{"formula": "the gas-phase reaction Y(OEt)3 → Y(OEt)2 + OEt", "xc": "a collision-limit estimate on PBE0-D3(BJ)", "remark": "not checked against measurements", "upper limit of log10 k∞ (k∞ in s⁻¹) at 200 °C": -29.2, "upper limit of log10 k∞ (k∞ in s⁻¹) at 300 °C": -20.8, "upper limit of log10 k∞ (k∞ in s⁻¹) at 400 °C": -14.9}
{"formula": "gas-phase reaction Cr(OAc)3 → Cr(OAc)2 + OAc", "xc": "a collision-limit estimate on PBE0-D3(BJ)", "remark": "not checked against measurements", "upper limit of log10 k∞ (k∞ in s⁻¹) at 200 °C": -15.9, "upper limit of log10 k∞ (k∞ in s⁻¹) at 300 °C": -9.7, "upper limit of log10 k∞ (k∞ in s⁻¹) at 400 °C": -5.3}
{"formula": "gas-phase reaction InH3(NH2Me) → InH3 + MeNH2", "xc": "a collision-limit estimate on ωB97M(2)//PBE0-D3(BJ)", "remark": "not checked against measurements", "upper limit of log10 k∞ (k∞ in s⁻¹) at 200 °C": 7.3, "upper limit of log10 k∞ (k∞ in s⁻¹) at 300 °C": 8.9, "upper limit of log10 k∞ (k∞ in s⁻¹) at 400 °C": 10.0}
{"formula": "gas-phase reaction GeCl3(OEt) → GeCl3 + OEt", "xc": "a collision-limit estimate on ωB97M-V//PBE0-D3(BJ)", "remark": "not checked against measurements", "upper limit of log10 k∞ (k∞ in s⁻¹) at 200 °C": -18.6, "upper limit of log10 k∞ (k∞ in s⁻¹) at 300 °C": -11.8, "upper limit of log10 k∞ (k∞ in s⁻¹) at 400 °C": -7.1}
{"formula": "gas-phase reaction RhCp(CO)(OH2) → RhCp(CO) + H2O", "xc": "a collision-limit estimate on PBE0-D3(BJ)", "remark": "not checked against measurements; a ground state's spin is unsure", "upper limit of log10 k∞ (k∞ in s⁻¹) at 200 °C": 9.4, "upper limit of log10 k∞ (k∞ in s⁻¹) at 300 °C": 10.7, "upper limit of log10 k∞ (k∞ in s⁻¹) at 400 °C": 11.6}
{"formula": "gas-phase reaction Pt(allyl)2 → Pt(allyl) + allyl", "xc": "a collision-limit estimate on PBE0-D3(BJ)", "remark": "not checked against measurements", "upper limit of log10 k∞ (k∞ in s⁻¹) at 200 °C": -21.7, "upper limit of log10 k∞ (k∞ in s⁻¹) at 300 °C": -14.3, "upper limit of log10 k∞ (k∞ in s⁻¹) at 400 °C": -9.0}
{"formula": "gas-phase reaction SeMe(NHtBu) → SeMe + NHtBu", "xc": "a collision-limit estimate on PBE0-D3(BJ)", "remark": "not checked against measurements", "upper limit of log10 k∞ (k∞ in s⁻¹) at 200 °C": -5.2, "upper limit of log10 k∞ (k∞ in s⁻¹) at 300 °C": -1.0, "upper limit of log10 k∞ (k∞ in s⁻¹) at 400 °C": 2.0}
{"formula": "gas-phase reaction ZrCl2(NMe2)2 → ZrCl(NMe2)2 + Cl", "xc": "a collision-limit estimate on ωB97M(2)//PBE0-D3(BJ)", "remark": "not checked against measurements", "upper limit of log10 k∞ (k∞ in s⁻¹) at 200 °C": -39.3, "upper limit of log10 k∞ (k∞ in s⁻¹) at 300 °C": -29.6, "upper limit of log10 k∞ (k∞ in s⁻¹) at 400 °C": -22.7}
{"formula": "the gas-phase reaction GaH2(SiH3) → GaH(SiH3) + H", "xc": "a collision-limit estimate on r2SCAN-D4//PBE0-D3(BJ)", "remark": "not checked against measurements", "upper limit of log10 k∞ (k∞ in s⁻¹) at 200 °C": -18.6, "upper limit of log10 k∞ (k∞ in s⁻¹) at 300 °C": -12.5, "upper limit of log10 k∞ (k∞ in s⁻¹) at 400 °C": -8.2}
{"formula": "gas-phase reaction SeMeCl → SeCl + Me", "xc": "a collision-limit estimate on r2SCAN-D4//PBE0-D3(BJ)", "remark": "not checked against measurements", "upper limit of log10 k∞ (k∞ in s⁻¹) at 200 °C": -9.2, "upper limit of log10 k∞ (k∞ in s⁻¹) at 300 °C": -4.6, "upper limit of log10 k∞ (k∞ in s⁻¹) at 400 °C": -1.4}
{"formula": "gas-phase reaction Ir(MeCp)(C2H4)2 → Ir(C2H4)2 + MeCp", "xc": "a collision-limit estimate on ωB97M-V//PBE0-D3(BJ)", "remark": "not checked against measurements", "upper limit of log10 k∞ (k∞ in s⁻¹) at 200 °C": -17.7, "upper limit of log10 k∞ (k∞ in s⁻¹) at 300 °C": -11.0, "upper limit of log10 k∞ (k∞ in s⁻¹) at 400 °C": -6.3}
{"formula": "gas-phase reaction Si(NMe2)3(OMe) → Si(NMe2)2(OMe) + NMe2", "xc": "a collision-limit estimate on CCSD(T)//PBE0-D3(BJ)", "remark": "not checked against measurements", "upper limit of log10 k∞ (k∞ in s⁻¹) at 200 °C": -25.9, "upper limit of log10 k∞ (k∞ in s⁻¹) at 300 °C": -17.8, "upper limit of log10 k∞ (k∞ in s⁻¹) at 400 °C": -12.2}
{"formula": "gas-phase reaction TeFCl → TeCl + F", "xc": "a collision-limit estimate on CCSD(T)//PBE0-D3(BJ)", "remark": "not checked against measurements; spin-orbit coupling is treated only roughly", "upper limit of log10 k∞ (k∞ in s⁻¹) at 200 °C": -21.2, "upper limit of log10 k∞ (k∞ in s⁻¹) at 300 °C": -14.8, "upper limit of log10 k∞ (k∞ in s⁻¹) at 400 °C": -10.2}
{"formula": "gas-phase reaction ZrCp2Cl2 → ZrCpCl2 + Cp", "xc": "a collision-limit estimate on CCSD(T)//PBE0-D3(BJ)", "remark": "not checked against measurements", "upper limit of log10 k∞ (k∞ in s⁻¹) at 200 °C": -20.4, "upper limit of log10 k∞ (k∞ in s⁻¹) at 300 °C": -13.3, "upper limit of log10 k∞ (k∞ in s⁻¹) at 400 °C": -8.2}
{"formula": "the gas-phase reaction PBr2 → PBr + Br", "xc": "a collision-limit estimate on ωB97M-V//PBE0-D3(BJ)", "remark": "not checked against measurements", "upper limit of log10 k∞ (k∞ in s⁻¹) at 200 °C": -12.8, "upper limit of log10 k∞ (k∞ in s⁻¹) at 300 °C": -7.9, "upper limit of log10 k∞ (k∞ in s⁻¹) at 400 °C": -4.4}
{"formula": "gas-phase reaction SiBr(OMe)3 → SiBr(OMe)2 + OMe", "xc": "a collision-limit estimate on r2SCAN-D4//PBE0-D3(BJ)", "remark": "not checked against measurements", "upper limit of log10 k∞ (k∞ in s⁻¹) at 200 °C": -31.8, "upper limit of log10 k∞ (k∞ in s⁻¹) at 300 °C": -22.8, "upper limit of log10 k∞ (k∞ in s⁻¹) at 400 °C": -16.5}